First-principles data

* extra F atom at an interstitial site in an amorphous HfO2 stack between TiN(001) electrodes, O-enriched by 5.2 per nm², 2.3 Å into the electrode, measured from interface 1, 8.6×10¹³/cm²: r²SCAN (remark: one site in one model; the defect moves or rebonds away from this site; only metastable here) d(F–Ti), shortest bond of the F atom 2.17 angstrom, Bader charge on F -0.88 e